According to PBEsol, the band of the bend of OH bonded to Hf (mixed with the torsion of OH bonded to Si; one mode per cell) at the reacting site after the step O-HfCl2(OH)* + H2O → O-HfCl(OH)2* + HCl (earlier: HfCl4 binds at O-H and loses Cl as HCl, then H2O replaces the grafted group's Cl with OH, releasing HCl) on (101) surface of α-cristobalite SiO2 with 4.9 Q³ silanols/nm² (cell area 1.6 nm²) (remark: not checked against measurements; the product may have lower forms; less sure, as it couples to atoms that were held) has an infrared intensity (per cell, field normal to the surface) of 4.9 km/mol.

At the PBEsol level, the band of the Ge-H stretch of GeH bonded to three Si (one mode per cell) at the reacting site after the step H2O(g) → OH* + H* (at the two atoms of one dimer (bare Si and bare Ge)) on clean Si(001)-2×1 (2.4 nm² cell) (remark: not checked against measurements; the product may have lower forms) shows an infrared intensity (per cell, field normal to the surface) of 20 km/mol.